| Compound | Symmetry | System | Theory | Remark | Result |
|---|---|---|---|---|---|
| HCl attack on an In(OH)₂(H₂O)-NH₂ cluster representing InN with In–N bond rupture in aqueous medium | - | extra explicit H2O: 3, etchant: 1 mol/L, preassociated, pathway: metal binds incoming ligand first | r2SCAN-D4/SMD//B3LYP-D4 | this method missed its lab check; the change with temperature is unreliable; the metal has fewer neighbors than in many solids, so may react far more easily than its film; the metal may hold too few waters; ωB97M-V's barriers on metals are below measured ones | log10 of the Eyring rate per bond in s⁻¹ (80 °C, 1 mol/L of preassociated etchant) 5.1 |
| cubic calcium fluoride | Fm3̄m | boron interstitial defect, in the lowest-energy configuration along its migration path | HSE06 hybrid DFT | a rival form or path lies close; not checked against measurements | relaxation volume (charge -1, Fermi level at the valence band top) 24.4 Å³; relaxation volume (charge -1, Fermi level at the conduction band bottom) 12.2 Å³ |
| tetragonal tin dioxide | P4₂/mnm | rutile type, tensile loading in the [001] direction, transverse and shear stresses relaxed | r2SCAN meta-GGA | past the first instability in r2SCAN | shortest Sn-O distance (among the unstrained crystal's neighbours, at the highest stress) 1.93 Å; longest Sn-O distance (among the unstrained crystal's neighbours, at the highest stress) 2.36 Å |
| amorphous oxide of In and Ga in the atomic ratio 1:5 | - | Ga atom (bonded to 4 O; 1.70 Å from the defect) at an O vacancy (charge +2; the missing O was bonded to 3 Ga; nearest metals Ga at 1.7 Å, Ga at 2.1 Å, Ga at 2.2 Å, Ga at 2.5 Å and Ga at 3.3 Å) | HSE06 on r2SCAN geometries | such values missed their lab check; a learned potential made the glass; the sign means little, as η is near 1 | quadrupole coupling C_Q of ⁷¹Ga 13.4 MHz |